Compound & Symmetry & System & Theory & Remark & Static permittivity & measured \\
\hline
BaMgO2 & P4/nmm & - & r2SCAN & - & 19.3 & - \\
CdZn3SeTeS2 & Pmm2 & - & PBEsol & doubtful & 10.6 & - \\
ZnSnCl$_6$ & R-3, rhombohedral & - & PBEsol & - & 16.5 & - \\
MgAl2GeN4 & I-42m & - & PBEsol & - & 8.8 & - \\
CsNa$_2$ScCl$_6$ & R3, rhombohedral & - & r2SCAN & - & 7.2 & - \\
ZrPbO$_4$ & I-4m2, tetragonal & - & PBEsol & - & 14.5 & - \\
Ba$_2$SrO$_3$ & Cmcm, orthorhombic & at a pressure of 3 GPa & PBEsol & - & 19.1 & - \\
monoclinic AlNbO$_4$ & C2/m, monoclinic & -2% biaxial strain parallel to (001) & r2SCAN & - & 11.4 & unstrained AlNbO4 (C2/m): static permittivity 12 (ceramic, microwave frequency) \\
SnHfO$_3$ & R3m, rhombohedral & -4.5% biaxial strain parallel to (0001) & LDA & - & 28.1 & - \\
MgTlBiCl$_6$ & P312, trigonal & - & r2SCAN & - & 10.1 & - \\
Rb$_2$AsPS$_4$ & P1, triclinic & - & PBEsol & - & 7.9 & - \\
Pt$_4$Sn$_3$SiS$_4$ & P1, triclinic & - & r2SCAN & doubtful & 22.3 & - \\
BaRa$_2$PbF$_8$ & P4/mmm, tetragonal & - & PBEsol & - & 17.5 & - \\
Sr$_4$PbTe$_3$Se$_2$ & Cm, monoclinic & - & PBEsol & - & 20.7 & - \\
Ba$_2$CdCaSe$_4$ & P2/m, monoclinic & - & PBEsol & - & 21.3 & - \\
CsRbInGaO$_4$ & I-4, tetragonal & at a pressure of 9 GPa & r2SCAN & - & 8.5 & - \\